Simulation summary

1. Cl interstitial near the Si(001) interface with Si4O5N2, 0.1 Å into the Si from interface 2, bonded to 1 Si at charge +1 and to 1 Si at charge -1, EF at the Si VBM, vs. Cl2 molecules: r²SCAN (remark: one site in one model; includes a wider rearrangement of the stack; the defect moves or rebonds away from this site; not converged with the cell's size; not checked against measurements) E_f (q = -1) 0.58 eV
2. In_P close to the Al2O3–InP(001) interface, InP In-terminated, 4.7 Å into the InP from interface 2, the lower cation-terminated (001) face of InP against Al2O3, at a site bonded to 4 In, Fermi level at the VBM of InP, against tetragonal In and black P: HISS (remark: one site in one model; a hybrid's energy for a metal is a doubtful reference; not checked against measurements) E_f (q = +2) 1.50 eV, E_f (q = +1) 2.23 eV, E_f (q = 0) 2.86 eV, E_f (q = -1) 3.95 eV, E_f (q = -2) 5.54 eV
3. interstitial oxygen near the interface between amorphous HfO2 and the underlying amorphous In2O3, 2.9 Å into the amorphous In2O3 from interface 2, bonded to 1 Hf + 2 In at charge +1, bonded to 4 In at charge -2, Fermi level at the VBM of amorphous In2O3, against O2 molecules: r²SCAN (remark: one site in one model; not converged with the cell's size; not checked against measurements) E_f (q = -2) 3.10 eV
4. SiH2Cl adsorbed on Si-terminated IrSi(011) (axes b < a < c) precovered with 2.5 CH2CHCH2 per nm², 1.57 nm² cell: r2SCAN+rVV10//rev-vdW-DF2 (remark: the same calculation in rev-vdW-DF2 missed its lab check on clean surfaces) formation energy E_f with respect to gaseous SiH4, HCl and H2 -2.80 eV, adsorption energy penalty vs. the clean surface (positive = weaker binding) -0.10 eV
5. SiH2I adsorbate on Si-terminated NbSi2(10-12) bearing 16.9 Nb atoms nm⁻², periodic surface cell of 1.53 square nanometres: rev-vdW-DF2 (remark: this method missed its lab check on clean surfaces; an adsorbed state may be short-lived; the layer has a lower arrangement that the search missed; the layer is metastable) formation energy E_f with respect to gaseous SiH4, HI and H2 -3.03 eV
6. RhSi (space group Pnma), neutral Rh vacancy, rich limits set by the pure elements or spontaneous vacancies, ignoring other compounds: PBEsol on r2SCAN geometries (remark: not checked against measurements) formation energy under Rh-rich conditions 2.87 eV, formation energy under Si-rich conditions 1.10 eV
7. one added water molecule (whole or as two hydroxyls) in amorphous Ga-Zn oxide (Ga:Zn = 1:2), at a site beside a void where it rests at charge 0 as two hydroxyls, with O bonded to Ga at 1.98 Å, Zn at 2.06 Å, Zn at 2.11 Å, and O bonded to Zn at 2.03 Å, Zn at 2.08 Å, Zn at 2.09 Å, Fermi level at the conduction band minimum, against water vapour: HISS (remark: a learned potential made the glass; not checked against measurements, and a related check on crystals missed; without dispersion; one site in one model) E_f (q = 0) -1.33 eV
8. interstitial O near the interface of SiO2 on the polar faces of 4H-SiC, 2.2 Å into the 4H-SiC from interface 2, the C face, (000-1), of 4H-SiC against SiO2, bonded to 3 Si at charge +2, bonded to 1 C + 2 Si at charge -2, Fermi level at the VBM of 4H-SiC, against O2 molecules: HISS (remark: one site in one model; involves a charge that breaks a bond of the interface's own; not checked against measurements) E_f (q = -1) 2.88 eV, E_f (q = -2) 6.32 eV